Simulation summary

LAK on r2SCAN geometries predicts that an O atom (bonded to 1 In, 1 Ga and 1 Zn; 3.04 Å from the defect) at interstitial H (charge -1; as H on metal; nearest metals In at 1.8 Å, Zn at 1.9 Å, Zn at 2.1 Å, Zn at 2.3 Å and In at 3.2 Å) in amorphous InGaZnO<sub>4</sub> quenched at 3 K/ps (remark: such values missed their lab check; a learned potential made the glass; usually not the lowest form at this charge; includes a lasting rearrangement of the glass) has a quadrupole coupling C_Q of ¹⁷O of 4.48 MHz.
DFT (r2SCAN) predicts that an O atom (bonded to 2 In and 1 Ga; 3.42 Å from the defect) (the higher in coupling of 2 such) at interstitial H (charge +1; as a hydroxyl; nearest metals In at 2.5 Å, In at 2.7 Å, In at 2.7 Å, Ga at 2.8 Å and Ga at 2.9 Å) in In-Ga-O in the amorphous phase (In:Ga at. ratio 3:1) (remark: such values missed their lab check; a learned potential made the glass; includes a lasting rearrangement of the glass) has a quadrupole coupling C_Q of ¹⁷O of 6.24 MHz and a field-gradient asymmetry η of 0.46.